TPSS run on MgCr₅Te₃Se₅ [Cm] (remark: doubtful: it includes the strain energy of another functional's geometry) finished: ΔH_mix relative to MgCr₅Te₈ (F4̄3m) and MgCr₅Se₈ (F4̄3m) = -9.793 meV atom⁻¹